HfCo6Ge4Si2 (space group P312, #149), zinc replacing germanium (Zn_Ge) (site 1 of 3), 1 out of 12 | r2SCAN+rVV10 (remark: doubtful: the cells may differ in a second way, such as a distortion that only some of them made, so their differences needn't come from the stated change) | density of states within about 0.4 eV of the Fermi energy 0.508 states/eV per atom
NaLuSe2 (space group R-3m, #166), (11-20) slab, t_film = 8.0 Å | DFT-LDA | EA 3.22 eV
Na2Li2PtO4 (space group Cm, #8) | r2SCAN meta-GGA | crystal density 4.968 g/cm^3 | mean nearest-neighbor separation 1.990 Å | lattice parameter a 9.855 Å | b-axis lattice constant 4.378 Å | c-axis lattice parameter 6.916 Å | β angle of the conventional unit cell 134.4 deg
Ca3SiO4Br2 (space group P-1, #2), (010) slab, t_film = 14.6 Å | DFT (PBEsol) | valence band maximum below the vacuum level 6.02 eV
CdZn7O8 (space group Pmm2, #25), neutral missing oxygen atom (V_O) (site 2 of 5), 32-atom host supercell | r2SCAN meta-GGA | theoretical widest band gap in the vicinity of the Fermi level 0.923 eV | theoretical energy separation between the highest filled and lowest empty states 0.923 eV
TiAl7 (space group P2/m), neutral Al-on-Ti antisite, 32-atom cell | HISS | density of states within about 0.4 eV of the Fermi energy 0.355 states/eV per atom
Y2N (space group R-3m, #166), (10-11) slab, t_film = 8.9 Å | DFT (PBEsol) | theoretical E_gap 0.00 eV
Rb2OsF2Cl4 (space group C2/m, #12), neutral rubidium interstitial (Rb_i), 36-atom host supercell | r2SCAN+D3(BJ)-ATM | M_tot per cell 7 Bohr magnetons | largest atomic spin magnetic moment 1.059 Bohr magnetons